Calculated properties

1. MnPdS2 (R-3m): PET-OMat-S (machine-learned potential) Voigt–Reuss–Hill shear modulus 39.46 GPa, Hill Young's modulus E_H 103.7 GPa, elastic stiffness c11 119.7 GPa, elastic stiffness c12 34.97 GPa, elastic stiffness c13 78.06 GPa, elastic stiffness c33 351.1 GPa
2. NiCo2Fe (P4/mmm): MACE-MPA-0 (machine-learned potential) Voigt–Reuss–Hill shear modulus 78.94 GPa, Hill Young's modulus E_H 205.8 GPa, elastic stiffness c11 241.1 GPa, elastic stiffness c12 154.1 GPa, elastic stiffness c13 143.7 GPa, elastic stiffness c33 211.6 GPa
3. NiTi2Te4 (C2/m): PET-OMat-S (machine-learned potential) Voigt–Reuss–Hill shear modulus 32.26 GPa, Hill Young's modulus E_H 82.66 GPa, polycrystalline Poisson's ratio ν (Hill average) 0.281, longitudinal wave speed c_L in a polycrystal 3.927 km/s, S-wave velocity of the polycrystalline material 2.167 km/s, elastic-constant Debye temperature T_D 253.0 K
4. InCu4La (Cmmm): PET-OMat-S (machine-learned potential) Voigt–Reuss–Hill shear modulus 33.73 GPa, Hill Young's modulus E_H 89.27 GPa, polycrystalline Poisson's ratio ν (Hill average) 0.323, longitudinal wave speed c_L in a polycrystal 4.040 km/s, S-wave velocity of the polycrystalline material 2.065 km/s, elastic-constant Debye temperature T_D 263.9 K
5. SrCrSi4O10 (P4/ncc): r2SCAN Voigt–Reuss–Hill shear modulus 38.42 GPa, Hill Young's modulus E_H 102.1 GPa, elastic stiffness c11 205.8 GPa, elastic stiffness c12 93.57 GPa, elastic stiffness c13 62.75 GPa, elastic stiffness c33 108.1 GPa
6. Ta3Hf2Mo3C8 (P2/m): MACE-MPA-0 (machine-learned potential) Voigt–Reuss–Hill shear modulus 194.8 GPa, Hill Young's modulus E_H 491.2 GPa, polycrystalline Poisson's ratio ν (Hill average) 0.261, longitudinal wave speed c_L in a polycrystal 7.103 km/s, S-wave velocity of the polycrystalline material 4.041 km/s, elastic-constant Debye temperature T_D 598.3 K
7. TlYbO2 (R-3m): MACE-MPA-0 (machine-learned potential) (remark: doubtful: it relaxed to a cell whose proportions differ from the given one's by over 8%) Voigt–Reuss–Hill shear modulus 31.51 GPa, Hill Young's modulus E_H 85.41 GPa, elastic stiffness c11 158.5 GPa, elastic stiffness c12 75.75 GPa, elastic stiffness c13 76.38 GPa, elastic stiffness c33 120.7 GPa
8. LaHAt2 (R3m), on the lattice of LaFAt2: rev-vdW-DF2 Voigt–Reuss–Hill shear modulus 11.39 GPa, Hill Young's modulus E_H 27.92 GPa, elastic stiffness c11 56.80 GPa, elastic stiffness c12 12.30 GPa, elastic stiffness c13 4.09 GPa
9. PbAgLiN2 (P-4m2): PBEsol Voigt–Reuss–Hill shear modulus 34.69 GPa, Hill Young's modulus E_H 91.58 GPa, elastic stiffness c11 141.6 GPa, elastic stiffness c12 86.83 GPa, elastic stiffness c13 54.12 GPa, elastic stiffness c33 108.8 GPa
10. Mo3GeSi5 (I4mm): SevenNet-l3i5 (machine-learned potential) Voigt–Reuss–Hill shear modulus 88.49 GPa, Hill Young's modulus E_H 231.9 GPa, elastic stiffness c11 273.9 GPa, elastic stiffness c12 201.1 GPa, elastic stiffness c13 112.2 GPa, elastic stiffness c33 441.8 GPa
11. InPdF6 (P2/c): PET-MAD-S 1.6 (machine-learned potential) Voigt–Reuss–Hill shear modulus 24.07 GPa, Hill Young's modulus E_H 57.04 GPa, Γ-point frequency of the computational cell's topmost phonon branch 553.8 cm^-1, energy relative to the ordered P-1 structure -48.93 meV atom⁻¹, polycrystalline Poisson's ratio ν (Hill average) 0.185, longitudinal wave speed c_L in a polycrystal 3.491 km/s
12. AgCaBr4 (I4/mcm): SevenNet-l3i5 (machine-learned potential) Voigt–Reuss–Hill shear modulus 5.77 GPa, Hill Young's modulus E_H 16.14 GPa, elastic stiffness c11 36.30 GPa, elastic stiffness c12 22.98 GPa, elastic stiffness c13 19.64 GPa, elastic stiffness c33 41.26 GPa
13. Y4GeAsSe2 (P2/m): PET-OMat-S (machine-learned potential) Voigt–Reuss–Hill shear modulus 43.39 GPa, Hill Young's modulus E_H 107.8 GPa, polycrystalline Poisson's ratio ν (Hill average) 0.242, longitudinal wave speed c_L in a polycrystal 4.800 km/s, S-wave velocity of the polycrystalline material 2.800 km/s, elastic-constant Debye temperature T_D 317.1 K
14. SnHfS4 (P-4m2): PET-OMat-S (machine-learned potential) Voigt–Reuss–Hill shear modulus 25.70 GPa, Hill Young's modulus E_H 63.41 GPa, elastic stiffness c11 82.50 GPa, elastic stiffness c12 12.52 GPa, elastic stiffness c13 26.73 GPa, elastic stiffness c33 61.00 GPa
15. CoRb3H6 (Fm-3m): PBEsol Voigt–Reuss–Hill shear modulus 15.94 GPa, Hill Young's modulus E_H 39.69 GPa, elastic stiffness c11 52.41 GPa, elastic stiffness c12 12.72 GPa, elastic stiffness c44 13.76 GPa
16. NiCu2Co2 (P-1), ordered P-1 structure with 61% unlike-atom pairs: MACE-MPA-0 (machine-learned potential) Voigt–Reuss–Hill shear modulus 80.04 GPa, Hill Young's modulus E_H 208.0 GPa, Γ-point frequency of the computational cell's topmost phonon branch 257.3 cm^-1, energy relative to the ordered C2/m structure -11.03 meV atom⁻¹, polycrystalline Poisson's ratio ν (Hill average) 0.299, longitudinal wave speed c_L in a polycrystal 5.605 km/s
17. NaKFrSb (P-3m1): PBEsol Voigt–Reuss–Hill shear modulus 7.49 GPa, Hill Young's modulus E_H 18.48 GPa, elastic stiffness c11 27.78 GPa, elastic stiffness c12 8.75 GPa, elastic stiffness c13 7.74 GPa
18. ordered Ga0.5Al0.5As (C2/m): SG4 Voigt–Reuss–Hill shear modulus 36.76 GPa, Hill Young's modulus E_H 93.12 GPa, polycrystalline Poisson's ratio ν (Hill average) 0.267, Vickers hardness H_V from an empirical formula 5.551 GPa, longitudinal wave speed c_L in a polycrystal 5.112 km/s, S-wave velocity of the polycrystalline material 2.884 km/s
19. nitrogen dioxide (P-1), under 4.5 GPa: rVV10 Voigt–Reuss–Hill shear modulus 11.98 GPa, Hill Young's modulus E_H 32.73 GPa, polycrystalline Poisson's ratio ν (Hill average) 0.366
20. K2CaMnV2O8 (P-3m1): PET-OMat-S (machine-learned potential) Voigt–Reuss–Hill shear modulus 24.80 GPa, Hill Young's modulus E_H 65.92 GPa, elastic stiffness c11 118.0 GPa, elastic stiffness c12 40.83 GPa, elastic stiffness c13 26.59 GPa, elastic stiffness c33 156.6 GPa
21. Hg4SnZnS2Se4 (Cm): PET-OMat-S (machine-learned potential) Voigt–Reuss–Hill shear modulus 8.01 GPa, Hill Young's modulus E_H 22.40 GPa, polycrystalline Poisson's ratio ν (Hill average) 0.399, longitudinal wave speed c_L in a polycrystal 2.704 km/s, S-wave velocity of the polycrystalline material 1.109 km/s, elastic-constant Debye temperature T_D 121.6 K
22. Ni3Pt4Co2Fe3 (P2/m): EAM (force field) Voigt–Reuss–Hill shear modulus 50.89 GPa, Hill Young's modulus E_H 140.3 GPa, polycrystalline Poisson's ratio ν (Hill average) 0.378, longitudinal wave speed c_L in a polycrystal 4.271 km/s, S-wave velocity of the polycrystalline material 1.890 km/s, elastic-constant Debye temperature T_D 276.9 K
23. VTi3C3N (R3m): PET-MAD-S 1.6 (machine-learned potential) Voigt–Reuss–Hill shear modulus 167.9 GPa, Hill Young's modulus E_H 411.8 GPa, polycrystalline Poisson's ratio ν (Hill average) 0.226, longitudinal wave speed c_L in a polycrystal 9.534 km/s, S-wave velocity of the polycrystalline material 5.671 km/s, elastic-constant Debye temperature T_D 875.9 K
24. gamma-palladium chloride: r2SCAN+rVV10 Voigt–Reuss–Hill shear modulus 13.51 GPa, Hill Young's modulus E_H 34.96 GPa, polycrystalline Poisson's ratio ν (Hill average) 0.294
25. elpasolite Cs2KInF6 (Fm-3m): PET-OMat-S (machine-learned potential) Voigt–Reuss–Hill shear modulus 14.56 GPa, Hill Young's modulus E_H 37.51 GPa, elastic stiffness c11 58.46 GPa, elastic stiffness c12 15.11 GPa, elastic stiffness c44 11.09 GPa, polycrystalline Poisson's ratio ν (Hill average) 0.288
26. ordered Cd0.2Hg0.2Zn0.6Se (R3m): MACE-MPA-0 (machine-learned potential) Voigt–Reuss–Hill shear modulus 17.74 GPa, Hill Young's modulus E_H 47.40 GPa, elastic stiffness c11 75.42 GPa, elastic stiffness c12 33.88 GPa, elastic stiffness c13 30.85 GPa, elastic stiffness c33 92.80 GPa
27. Sn2NiCo (P21/m): PET-OMat-S (machine-learned potential) Voigt–Reuss–Hill shear modulus 23.40 GPa, Hill Young's modulus E_H 65.54 GPa, polycrystalline Poisson's ratio ν (Hill average) 0.400, longitudinal wave speed c_L in a polycrystal 3.997 km/s, S-wave velocity of the polycrystalline material 1.629 km/s, elastic-constant Debye temperature T_D 214.8 K
28. hexagonal close-packed argon: PET-MAD-S 1.6+D3(BJ) (machine-learned potential) Voigt–Reuss–Hill shear modulus 1.02 GPa, Hill Young's modulus E_H 2.79 GPa, elastic stiffness c11 4.30 GPa, elastic stiffness c12 2.95 GPa, elastic stiffness c13 2.61 GPa, elastic stiffness c33 6.25 GPa; vs observed: Ar (solid, Fm-3m): shear modulus 1 GPa (76.8 K, Hill average of single-crystal elastic constants), Young's modulus 3.5 GPa (0 K)
29. Pb7STe6 (R-3m): PET-OMAD-S (machine-learned potential) Voigt–Reuss–Hill shear modulus 20.58 GPa, Hill Young's modulus E_H 53.25 GPa, elastic stiffness c11 70.57 GPa, elastic stiffness c12 23.10 GPa, elastic stiffness c13 36.62 GPa, elastic stiffness c33 53.50 GPa
30. HgMg2S2Te (Cm): PET-MAD-S 1.6 (machine-learned potential) Voigt–Reuss–Hill shear modulus 15.66 GPa, Hill Young's modulus E_H 42.40 GPa, polycrystalline Poisson's ratio ν (Hill average) 0.354, longitudinal wave speed c_L in a polycrystal 3.912 km/s, S-wave velocity of the polycrystalline material 1.859 km/s, elastic-constant Debye temperature T_D 207.7 K
31. In4Y (P21/m): PET-OMat-S (machine-learned potential) Voigt–Reuss–Hill shear modulus 17.42 GPa, Hill Young's modulus E_H 46.45 GPa, polycrystalline Poisson's ratio ν (Hill average) 0.333, longitudinal wave speed c_L in a polycrystal 3.135 km/s, S-wave velocity of the polycrystalline material 1.568 km/s, elastic-constant Debye temperature T_D 177.4 K
32. CdPb3S4 (P4/mmm): PET-MAD-S 1.6 (machine-learned potential) Voigt–Reuss–Hill shear modulus 27.09 GPa, Hill Young's modulus E_H 70.20 GPa, elastic stiffness c11 90.59 GPa, elastic stiffness c12 54.51 GPa, elastic stiffness c13 24.39 GPa, elastic stiffness c33 127.3 GPa